silver antimonide (Ag11Sb) (space group No. 164) by r2SCAN -> formation energy 0.03 eV/atom
AuCu3-type UIr3 by r2SCAN (remark: the magnetic order is undecided) -> magnetic moment 0.13 μB/atom
TcAuAl2 (space group P4/mmm), (111) surface by RPBE (remark: on (111), nearest to Al) -> energy of N2's fragments side by side in RPBE 0.17 eV
scandium nickel gallium hydride (ScNiGa4H) (space group No. 63), spin-paired calculation by r2SCAN -> density 6.43 g/cm³, cohesive energy 3.52 eV/atom, states at Fermi level 0.346 per eV per atom